{"formula": "Zr4GeC2As", "sg": "P-6m2, no. 187", "xc": "r²SCAN+D3(BJ)", "volume [Å³ per atom]": 16.3}
{"formula": "BeZn3S4", "sg": "P-43m, no. 215", "xc": "PBEsol", "volume [Å³ per atom]": 17.8}
{"formula": "In5Al", "sg": "Cmmm, no. 65", "xc": "PET-OMat-S (machine-learned potential)", "remark": "doubtful: it relaxed to a cell whose proportions differ from the given one's by over 8%; without LO-TO splitting", "highest phonon wavenumber at q = 0 (without LO–TO splitting) [cm-1]": 122}
{"formula": "Sc2Zr3Ni2", "sg": "C2/m", "case": "(001) surface, 15.0 Å film", "xc": "HISS", "remark": "doubtful: it includes the strain energy of another functional's geometry", "surface formation energy [J m-2]": 1.85}